GaBN$_2$ (space group Aem2) | hybrid DFT (HSE06) | calculated band gap: 3.92 eV